DFT results

## LiAlI4 [I41md]
optB88-vdW results
remark: doubtful: it includes the strain energy of another functional's geometry
total energy with respect to the P4̄m2-ordered phase: -158.1 meV atom⁻¹